Computed values

| Crystal | System | Theory | Remark | Result |
|---|---|---|---|---|
| gas-phase abstraction Ru(C2H5)Cp(CO)2 + NH2 → Ru(C2H4)Cp(CO)2 + NH3 | - | r2SCAN-D4//ωB97X-D3(BJ) | the same calculation in ωB97M-V missed its lab check on transition metals' reaction enthalpies | reaction enthalpy ΔH_r (298 K) -70.7 kJ/mol |
| the 180° domain wall on (10-10) in wurtzite LiI | the zigzag inversion boundary IDB* | HSE06 on r2SCAN+rVV10 geometries | not checked against measurements | domain-wall energy 21.1 mJ/m²; Peierls energy barrier for one-step translation of the whole domain wall 52.9 mJ/m² |
| a-Al2O3 (7.2 OH/nm²) | tricarbonyl(trimethylenemethane)ruthenium adsorbed on a full inhibitor layer of butylphosphonic acid (bound by BuPO3H2 + OH* → PC4H10O3* + H2O; 5.4 per nm²), less one molecule per cell,, 1.11 nm² slab cell, gas phase at 10 Pa | transition-state theory on optB88-vdW//r2SCAN+rVV10 | not checked against measurements; one patch of a glass that a learned potential made; the reference layer relaxed to a lower form; the slab has a lower form; with estimated vibrations | log10 of the equilibrium fractional coverage of the molecular (non-dissociated) precursor state at 250 °C, ignoring its reactions -6.7 |
| bare a-InGaZnO4 | surface Zn atom (bonded to 3 O, and to O of the adsorbate; 1.6 Å below the adsorbate-free surface's top heavy atom) beside adsorbed atomic O, surface coverage 0.86 nm⁻² | r2SCAN ΔSCF on r2SCAN+rVV10 geometries | its lab check passed, but had no case like this; one small patch, and a learned potential made the glass; its calibration, in a metal, may not carry over; a bond of the surface opens | binding energy E_b of the zinc 2p3/2 level with respect to the vacuum level of the surface without adsorbates (calibrated to one measured line) 1027.91 eV |
| gaseous SeEt2 | name: diethylselenium | ωB97M-V//ωB97X-D3(BJ) | the ion is at best metastable | Se 4p character of the excess-electron orbital in the fragmented anion 94 %; r_rms of the excess-electron orbital (fragmented anion) 1.6 Å |
| SiO* on Co/Si-terminated CoSi(100) | - | detailed balance with unit sticking on rev-vdW-DF2 | this method missed its lab check on binding energies | log10 of the desorption rate constant in s⁻¹ at 200 °C -9.8; log10 of the desorption rate constant in s⁻¹ at 300 °C -5.3; log10 of the desorption rate constant in s⁻¹ at 400 °C -2.1 |
| single V atom on unsupported 1H-phase MoS2 monolayer with a Mo vacancy and three of the S atoms bonded to it also missing, cut from the upper face | - | HSE06+rVV10 on r2SCAN+rVV10 geometries | the same calculation in r2SCAN+rVV10 missed its lab check; the top is a crossing of two electronic states | E_TS − E_free atom for penetration through the sheet -5.63 eV; relative energy of the pass-through transition state (zero: adatom on pristine sheet) -3.63 eV |
| unimolecular gas-phase decomposition of the rearranged NiHBr monocation to NiH + Br⁺ | - | ωB97M-V//ωB97X-D3(BJ) | not checked against measurements | fragmentation energy at 0 K 6.30 eV |